First-principles data

Q: What does DFT (r2SCAN) give for lanthanum tantalate (LaTaO₄) in I4₁/amd, #141?
A: The G is 36 GPa and the Young's modulus E is 98 GPa.

Task: estimate the DFT (r2SCAN) result for LiCa3SbO6 in R-3c.
Answer: D_calc 4.16 g/cm^3, formation energy ΔEcp relative to the most competing phases -18 meV per atom and E_coh 5.15 eV atom⁻¹

Task: estimate the DFT-PBEsol result for SnHf₁₀O₂₁ in P1̄, #2.
Answer: formation energy -3.40 eV atom⁻¹

Q: What does DFT (r2SCAN) give for Zn₃Ir₃Ni₂ in Amm2, #38?
A: The atomic volume is 13.2 Å3/atom.